Computed values

formula  space group  case  functional  Al EFG V_zz [10²¹ V/m²]  field-gradient asymmetry (V_xx − V_yy)/V_zz at the Al nucleus  C_Q(²⁷Al) [MHz]  highest nuclear quadrupole resonance frequency of ²⁷Al [MHz]
AlBaF5  Pnma  element: Al  r²SCAN  2.49  0.20  8.83  2.63